First-principles data

Q: What does r2SCAN give for interstitial hydrogen in amorphous indium gallium zinc oxide (In:Ga:Zn = 4:1:1) (in charge state -1, bonded as H–O(In)3 with O–In distances 2.18, 2.18, 2.27 Å, next O 2.63 Å from H) (remark: a learned potential made the glass; this method's wavenumbers just missed their lab check)?
A: The O-H stretching vibration wavenumber without anharmonic correction is 3383 1/cm, the oxygen–hydrogen bond length is 0.980 Å and the net atomic charge of H from Bader analysis is 0.54 e.

Task: estimate the rev-vdW-DF2 result for CH$_{3}$C(N)NCH(CH$_{2}$)CH$_{2}$ on the Al/Co-terminated (110) surface of CoAl.
Answer: total net Bader charge summed over the adsorbate atoms -2.41 e, work-function difference between the surface with and without the adsorbate, one adsorbate per 0.91 nm² -1.19 eV and highest-frequency harmonic mode of the adsorbate 3061 1/cm

Task: estimate the detailed balance with unit sticking on optB88-vdW//rev-vdW-DF2 result for CH4 adsorbed on Si-terminated ZrSi2(021) (axes c < a < b) (remark: the same calculation in rev-vdW-DF2 missed its lab check on binding energies).
Answer: log₁₀ of the desorption rate coefficient in s⁻¹ at 200 °C 10.9, log₁₀ of the desorption rate coefficient in s⁻¹ at 300 °C 11.0 and log₁₀ of the desorption rate coefficient in s⁻¹ at 400 °C 11.1

Q: What does r²SCAN+rVV10 give for wurtzite Al0.75Sc0.25N with O on 12.5% of the anion sites and compensating vacancies on 4.17% of the cation sites (stress-free, one quasi-random Al34Sc12N42O6 cell) (remark: this method missed its lab check)?
A: The piezoelectric coupling coefficient k$_{t}$^2 is 14.2 %.

Q: What does ωB97M-V//ωB97X-D3(BJ) give for the gas-phase dissociation Sn(O2CH)2⁺ → Sn(O2CH) + O2CH⁺ (rearranged) (remark: not checked against measurements)?
A: The E$_{diss}$ at 0 K is 2.46 eV.

Task: estimate the PBE0-D3(BJ)//ωB97X-D3(BJ) result for the gas-phase dissociation SnCl2(NMe3) → SnCl2 + NMe3 (remark: not checked against measurements).
Answer: bond strength (BDE, 0 K) 1.14 eV

Q: What does ωB97M-V//ωB97X-D3(BJ) give for the reaction SnF(NH$_{2}$)$_{3}$(g) → SnF(NH$_{2}$)$_{2}$(g) + NH$_{2}$(g) (remark: not checked against measurements)?
A: The bond strength (BDE, 0 K) is 3.12 eV.

Q: What does ωB97M-V//r²SCAN+rVV10 give for the reaction O-H* + Ru(EtCp)(NC4H4) → O-Ru(EtCp)* + pyrrole (Ru(EtCp)(NC4H4) = (ethylcyclopentadienyl)(pyrrolyl)ruthenium) at a full inhibitor layer of acetic acid (bound by AcOH + OH* → C2H3O2* + H2O; 3.4 per nm²) on amorphous SiO2 with 4.1 OH per nm² (1.45 nm² cell) (remark: not checked against measurements; one patch of a glass that a learned potential made; the separated products may be too high; the slab has a lower form)?
A: The overall energy change of reaction from isolated reactants to isolated products is 0.96 eV.

Task: estimate the B2GP-PLYP-D3(BJ)//ωB97X-D3(BJ) result for gaseous Zr(NEt2)2 (name: bis(diethylamido)zirconium) (remark: not checked against measurements; a ground state's spin is unsure).
Answer: adiabatic IP (cation undergoes rearrangement) 4.88 eV

Q: What does rev-vdW-DF2 give for a cluster of 5 Rh atoms on pristine, unpassivated wurtzite ZnO(10-10) (prior to any reaction with the substrate) (remark: the same calculation in r2SCAN+rVV10 missed its lab check; the flat form isn't level)?
A: The energy of the heaped or upright form less the flat-lying form is 0.08 eV.

Task: estimate the B2GP-PLYP-D3(BJ)//ωB97X-D3(BJ) result for the gas-phase dissociative electron attachment e⁻ + GaMe2(NEt2) → GaMe2 + NEt2⁻ (remark: not checked against measurements).
Answer: reaction threshold energy from thermochemistry at 0 K 2.80 eV

Q: What does optB88-vdW//rev-vdW-DF2 give for C$_{2}$H$_{2}$ on β-Mo$_{2}$N(001) with both Mo and N atoms in the terminating layer (remark: the same calculation in rev-vdW-DF2 missed its lab check on binding energies)?
A: The ΔG$_{ads}$ (harmonic approximation, 200 °C, 10 Pa) is -1.49 eV, the ΔG$_{ads}$ (harmonic approximation, 300 °C, 10 Pa) is -1.24 eV and the ΔG$_{ads}$ (harmonic approximation, 400 °C, 10 Pa) is -0.99 eV.

Task: estimate the r²SCAN+rVV10 result for a free-standing (001) film of 12 cation layers cut from polar orthorhombic (Pca21) Hf0.5Zr0.5O2 (polar axis c, Hf and Zr in alternate planes, with 1 × (F⁻ added on the positive face and O replaced by F on the negative face) per 26 Å² cell) (remark: not checked against measurements).
Answer: mean M–(μ_2-F) bond distance on the face with positive bound charge 2.28 Å, average Bader charge on F atoms bonded to 2 cations at the positively polarized surface -0.78 e, mean M–(μ_2-O) bond distance on the face with positive bound charge 1.98 Å, average Bader charge on O atoms bonded to 2 cations at the positively polarized surface -1.27 e, mean M–(μ_4-O) bond distance on the face with positive bound charge 2.19 Å and average Bader charge on O atoms bonded to 4 cations at the positively polarized surface -1.35 e

Task: estimate the HSE06 on r²SCAN geometries result for an O atom (bonded to 1 In, 1 Ga and 1 Zn; 3.68 Å from the defect) at an O vacancy (charge +2; the missing O was bonded to 2 In, 1 Ga and 1 Zn; nearest metals Zn at 2.0 Å, Ga at 2.4 Å, In at 2.4 Å, In at 2.4 Å and Zn at 3.2 Å) in In-Ga-Zn oxide (amorphous, 2:1:2 metal atomic ratio) (remark: such values missed their lab check; a learned potential made the glass; includes a lasting rearrangement of the glass).
Answer: ¹⁷O C_Q 2.96 MHz

Task: estimate the transition-state theory on HSE06-D3(BJ)//r²SCAN+rVV10 result for the reaction N-H* + Ru(EtCp)2 → N-Ru(EtCp)* + EtCpH (Ru(EtCp)2 = bis(ethylcyclopentadienyl)ruthenium) at a full inhibitor layer of hexafluoroacetylacetone (enol) (bound by Hhfac + NH2* → C5HO2F6* + NH3; 1.7 per nm²), less one molecule per cell, on amorphous Si$_{3}$N$_{4}$ film surface with NH$_{2}$ and NH site densities of 4.3 and 4.3 nm⁻², respectively (supercell area 1.16 nm², p$_{gas}$ = 10 Pa) (remark: not checked against measurements; its edge-sharing tetrahedra may be unusually reactive; one patch of a glass that a learned potential made; the slab has a lower form; with estimated vibrations).
Answer: k$_{B}$ T² d ln k/dT for the reaction from the adsorbed state at 250 °C 2.69 eV, log10 of the first-order rate constant for reaction of the adsorbed species, in s⁻¹, at 250 °C -13.0, log10(k_−1/s⁻¹) for the reverse step at 250 °C 5.8, Arrhenius activation energy for desorption of the gaseous product at 250 °C 0.96 eV, log10 of the rate coefficient for desorption of the gaseous product in s⁻¹ at 250 °C 9.1 and log10 of the reaction probability at 250 °C -20.1

Task: estimate the r2SCAN result for a bcc Mo bicrystal with interstitial B at its Σ3 (111)[1-10] symmetric tilt boundary (uniaxial tensile strain along the GB normal at 0 K with fixed transverse dimensions, one boron atom per 0.17 nm² of GB, bicrystal of 30 sites, 4.5 Å wide at its narrowest, 14 Å between GBs) (remark: not checked against measurements; too small to tell from the scatter between runs).
Answer: change in ideal tensile strength relative to the clean grain boundary -8.4 %